DFT results

1. N vacancy near the interface of SiO2 on Si3N4 (model 2), within non-crystalline Si₃N₄, 0.0 Å from interface no. 1: HISS (remark: one site in one model; a metastable level in HSE06; the defect moves or rebonds away from this site; includes a wider rearrangement of the stack; its rebonding leaves an atom further out short of a bond; an unsure charge correction; the same calculation in HSE06 missed its lab check) trap energy ET − EV for the +3/+2 transition, with respect to the a-Si₃N₄ valence band 1.71 eV